First-principles data

According to PET-OMAD-S (machine-learned potential), Mg2Zr4CN (P-3m1) has a shear modulus (Hill average) of 47.89 GPa, a Young's modulus (Hill average) of 120.6 GPa, an elastic constant C11 of 179.4 GPa, an elastic constant C12 of 59.35 GPa, an elastic constant C13 of 38.57 GPa and an elastic constant C33 of 131.3 GPa.
According to PET-MAD-S 1.6 (machine-learned potential), CdNa2Pb (No. 63) has a shear modulus (Hill average) of 10.76 GPa, a Young's modulus (Hill average) of 26.99 GPa, a Poisson's ratio (Hill average) of 0.254, a longitudinal speed of sound in a polycrystal of 2.509 km/s, a transverse speed of sound in a polycrystal of 1.441 km/s and an elastic Debye temperature of 154.6 K.
At the MACE-MPA-0 (machine-learned potential) level, Au2PdY4Zn (No. 166) (keeping the Y4PdCu2Zn lattice) shows a shear modulus (Hill average) of 37.02 GPa, a Young's modulus (Hill average) of 98.30 GPa, an elastic constant C11 of 147.7 GPa, an elastic constant C12 of 72.85 GPa, an elastic constant C13 of 65.89 GPa and an elastic constant C33 of 151.3 GPa.
According to MACE-MPA-0 (machine-learned potential), Ag3KO6Rb2 (No. 12) (C2/m-type order, 67% pairs of dissimilar atoms) has a shear modulus (Hill average) of 16.14 GPa, a Young's modulus (Hill average) of 42.58 GPa, a highest zone-centre vibration of the computed cell of 476.5 cm⁻¹, an energy relative to the P2/m order of 0.123 meV/atom, a Poisson's ratio (Hill average) of 0.319 and a longitudinal speed of sound in a polycrystal of 3.537 km/s.
At the PET-MAD-S 1.6 (machine-learned potential) level, ScSe4Tl2Y (No. 1) shows a shear modulus (Hill average) of 26.73 GPa, a Young's modulus (Hill average) of 66.02 GPa, a highest zone-centre vibration of the computed cell of 242.1 cm⁻¹, an energy relative to the P2/m order of -2.081 meV/atom, a Poisson's ratio (Hill average) of 0.235 and a longitudinal speed of sound in a polycrystal of 3.462 km/s.
According to SevenNet-l3i5 (machine-learned potential), Fe3Co4Ga2 (P-3m1) has a shear modulus (Hill average) of 38.47 GPa, a Young's modulus (Hill average) of 106.5 GPa, an elastic constant C11 of 258.5 GPa, an elastic constant C12 of 128.0 GPa, an elastic constant C13 of 80.95 GPa and an elastic constant C33 of 286.6 GPa.
At the r2SCAN meta-GGA level, Br2Fr3H (No. 164) (keeping the Fr3HCl2 lattice) shows a shear modulus (Hill average) of 5.64 GPa, a Young's modulus (Hill average) of 15.05 GPa, an elastic constant C11 of 20.77 GPa, an elastic constant C12 of 9.06 GPa and an elastic constant C13 of 14.31 GPa.
At the MACE-MPA-0 (machine-learned potential) level, AgBa2CoN2 (No. 47) shows a shear modulus (Hill average) of 22.48 GPa, a Young's modulus (Hill average) of 59.34 GPa, a highest zone-centre vibration of the computed cell of 674.1 cm⁻¹, a Poisson's ratio (Hill average) of 0.320, a longitudinal speed of sound in a polycrystal of 3.693 km/s and a transverse speed of sound in a polycrystal of 1.902 km/s.
According to PET-OMat-S (machine-learned potential), Mo2WSi3C6 (P3m1) has a shear modulus (Hill average) of 68.38 GPa, a Young's modulus (Hill average) of 185.3 GPa, an elastic constant C11 of 317.5 GPa, an elastic constant C12 of 134.7 GPa, an elastic constant C13 of 147.0 GPa and an elastic constant C33 of 458.5 GPa.
At the MACE-MPA-0 (machine-learned potential) level, Mg2Nb2O7 (No. 12) shows a shear modulus (Hill average) of 33.25 GPa, a Young's modulus (Hill average) of 89.71 GPa, a Poisson's ratio (Hill average) of 0.349, a longitudinal speed of sound in a polycrystal of 6.204 km/s, a transverse speed of sound in a polycrystal of 2.987 km/s and an elastic Debye temperature of 414.5 K.
According to PET-OMAD-S (machine-learned potential), Ag3Ga (No. 221) has a shear modulus (Hill average) of 22.09 GPa, a Young's modulus (Hill average) of 61.71 GPa, an elastic constant C11 of 116.8 GPa, an elastic constant C12 of 90.76 GPa, an elastic constant C44 of 31.50 GPa and a Poisson's ratio (Hill average) of 0.397.
According to DFT-LDA, AsBa3Br2Cl (No. 123) has a shear modulus (Hill average) of 17.29 GPa, a Young's modulus (Hill average) of 44.49 GPa, an elastic constant C11 of 88.60 GPa, an elastic constant C12 of 8.84 GPa and an elastic constant C13 of 7.84 GPa.
At the PET-OMat-S (machine-learned potential) level, Ba4CuLi3Pd4Zn4 (No. 160) shows a shear modulus (Hill average) of 13.09 GPa, a Young's modulus (Hill average) of 35.03 GPa, an elastic constant C11 of 69.64 GPa, an elastic constant C12 of 37.65 GPa, an elastic constant C13 of 17.47 GPa and an elastic constant C33 of 51.09 GPa.
According to PET-OMat-S (machine-learned potential), CrCu5 (No. 65) has a shear modulus (Hill average) of 49.09 GPa, a Young's modulus (Hill average) of 130.5 GPa, a Poisson's ratio (Hill average) of 0.330, a longitudinal speed of sound in a polycrystal of 4.818 km/s, a transverse speed of sound in a polycrystal of 2.428 km/s and an elastic Debye temperature of 351.2 K.
According to r2SCAN meta-GGA, LiLuNiSi (No. 216) (keeping the LiScNiSi lattice) has a shear modulus (Hill average) of 86.10 GPa, a Young's modulus (Hill average) of 217.0 GPa, an elastic constant C11 of 255.9 GPa, an elastic constant C12 of 98.46 GPa and an elastic constant C44 of 91.40 GPa.
According to PET-OMat-S (machine-learned potential), Hf3CoO (Cmcm) has a shear modulus (Hill average) of 74.80 GPa, a Young's modulus (Hill average) of 190.8 GPa, a Poisson's ratio (Hill average) of 0.275, a longitudinal speed of sound in a polycrystal of 4.326 km/s, a transverse speed of sound in a polycrystal of 2.409 km/s and an elastic Debye temperature of 318.8 K.